DFT results

PBE run on Sr2SO (P4/mmm) finished: volume per atom = 23 Å³ per atom
PBE run on Rb4ClF3 (Pm-3m) finished: CBM effective mass = 0.49 m_0